DFT results

HSEsol+SOC predicts that orthorhombic ordered Hf1.5Ti0.5CrSi2 in Amm2 has a density of states N(E) averaged over approximately EF ± 0.2 eV of 0.245 states/eV per atom. PET-MAD-S 1.6 (machine-learned potential) gives Au2AlGaSSe3 in P1 (on the lattice of Ag2AlGaSSe3) a bulk modulus K of 34 GPa. WC predicts that trigonal Sr2NiPtO6 in P-3m1 (remark: doubtful: it includes the strain energy of another functional's geometry) has a formation energy of -1.64 eV atom⁻¹. LDA predicts that trigonal In4Al2N3As3 in P3m1 has a calculated electronic band gap of 0.00 eV.